At the r2SCAN molecular dynamics level, the recoil ejection of Br from the surface of monoclinic HfO$_2$($\bar{1}$11), initially bare, with 0.8 HBr per nm² added (primary knock-on atom Br in the topmost position, 3 Br–Hf bonds to the slab, directed along the normal toward vacuum, 1.31 nm² cell, 0 K) (remark: not checked against measurements; it probably comes clear as an ion, and the cost of making it neutral is counted; from the kinematics of one elastic head-on hit from behind, so not a sputtering threshold) shows a minimum He ion energy to give the threshold recoil of 30.2 eV, a minimum Ne ion energy to give the threshold recoil of 8.53 eV, a minimum Ar ion energy to give the threshold recoil of 6.18 eV, a minimum Kr ion energy to give the threshold recoil of 5.49 eV, a minimum Xe ion energy to give the threshold recoil of 5.84 eV and a minimum electron energy to give the threshold recoil of 171 keV.